DFT results

Compound & Symmetry & System & Functional & Remark & Specific surface energy [J m-2] \\
\hline
monoclinic AgScHfSe₄(102̄) & Pm, #6 & - & DFT-r2SCAN & may be polar & 0.43 \\
Nb3TeS3 & P63/m & (21-30) surface & r²SCAN+rVV10 & - & 0.83 \\
monoclinic Rb₄TiO₄(021) & C2/c, #15 & - & DFT-r2SCAN & - & 0.26 \\
tetragonal OsPt₃Si₂(100) & P4̄m2, #115 & - & DFT-r2SCAN & - & 2.03 \\